Compound, System, Method, Remark, min. Hf-O bond distance [angstrom], d_max(Hf–O) [angstrom], min. Hf-F bond distance [angstrom], d_max(Hf–F) [angstrom], d(Hf–F_ads) [angstrom]
"fluorinated monoclinic HfO2(001), with 7.6 bridging F per nm²", "surface Hf atom (bonded to 4 O and 2 F, and to F of the adsorbate; 0.9 Å below the adsorbate-free surface's top heavy atom) beside reacted MoF6 (split into F5Mo (on Hf and O) and F (on Hf)), coverage 0.95 per nm²", r2SCAN+rVV10, "one of several forms of this termination; the surface is metastable, as it has a lower form; other products may be lower", 2.03, 2.34, 2.05, 2.09, 1.91